BaCaCdAs2 [Cmc21], (110) surface, 8.6 Å film by HSE06 → calculated band gap 1.3 eV
CsRbCd2P2 [P-3m1], (11-20) surface, 6.6 Å film by HSE06 → calculated band gap 1.3 eV
Sr2Ag2Ga [C2/c] by optB88-vdW → calculated band gap 0.0 eV
ordered Mg<sub>0.5</sub>Zn<sub>0.5</sub>Se [Pna2<sub>1</sub>] by PBEsol+U → calculated band gap 2.0 eV